Formula  Space group  System  Functional  Remark  Calculated minimum direct band gap [eV]
GeSSnTe  R3m, no. 160  ε_biax = +1.6% in the (0001) plane  HSE06  doubtful: the k-points may have missed a band edge, or a crossing of bands  0.392
Pb2MgSn2S5  R-3m  on the lattice of Pb2CdSn2S5  vdW-DF3-opt1  doubtful: the gap is so narrow that the bands may be crossed or inverted  0.242